* surface reaction PtI(ads) → Pt(ads) + I(ads) on Pt(111): rev-vdW-DF2 d_TS(Pt-I), breaking bond 3.77 Å, ν‡ (magnitude of the imaginary frequency, fixed slab) 24 1/cm, net Bader charge on the adsorbate in the activated complex 0.04 e, E_ZPE(TS) − E_ZPE(IS) -0.01 eV